Pt4Cu2Al9 in P-1, manganese dopant on a copper site, 1/4 substitution | GGA-PBEsol | energy of substitution -0.04 eV
Hf2PbC MAX phase, silicon dopant on a carbon site, 1/8 substitution | r²SCAN+SOC (remark: doubtful: it includes the strain energy of another functional's geometry) | energy of substitution 2.52 eV
CaWO4 in I4_1/amd, fluorine dopant on an oxygen site, 1/24 substitution | HSE | energy of substitution 0.82 eV
Ag2GaAlO4 in I-4, zinc dopant on a gallium site, 1/4 substitution | GGA-PBEsol | energy of substitution 2.41 eV
HfTa5N6 in P-3m1, phosphorus dopant on a nitrogen site (site 3 of 3), 1/24 substitution | HSE | energy of substitution 2.21 eV
TaMoS4 in P-6m2, iodine dopant on a sulfur site (next to 3 Mo), 1/16 substitution | PET-MAD-S 1.6 (machine-learned potential) (remark: doubtful: it includes the strain energy of another functional's geometry) | energy of substitution 1.63 eV
BaPtZn in P63/mmc, La substituting for Ba, 1 in 8 | HSE | energy of substitution -0.40 eV
Ti2TaSn in P4_2/mmc, hafnium dopant on a titanium site, 1/16 substitution | HSE (remark: doubtful: it includes the strain energy of another functional's geometry) | energy of substitution 0.16 eV